DFT results

GW (G0W0 from LDA) gives ordered Rb0.5K0.5Br0.5I0.5 in P4/mmm, No. 123 (under biaxial strain of +1.6% in the (110) plane) a calculated Eg of 6.30 eV.